DFT results

## a-As₂Se₃, reaction As-As + HCl → As-Cl + H-As of one molecule with one As-As bond, at one 2.48 Å bond picked as typical, with the attacked As bonded to 2 Se and 1 As, and the leaving As to 2 Se and 1 As at angles of 97° and 102° to the bond, in the product
r2SCAN+rVV10 results
remark: a learned potential made the glass; the attacked bond doesn't fully break
As–As distance between the attacked center and the leaving atom: 2.52 Å
As–Cl_mol distance at the attacked As: 2.38 Å
separation between the incoming molecule's Cl and the transferred H: 4.24 Å
distance between the leaving As and the transferred H: 1.52 Å